First-principles data

Calculations on SmMg2H7 (No. 92) with the Bethe-Salpeter equation (on r2SCAN's bands, from G0W0's gap) (remark: 4f levels left out) yield a calculated first bright exciton energy (based on the G0W0 gap) of 4.11 eV. With the Bethe-Salpeter equation (on r2SCAN's bands, from G0W0's gap), we obtain for Sc2Ge2O7 (No. 227) a calculated first bright exciton energy (based on the G0W0 gap) of 5.83 eV.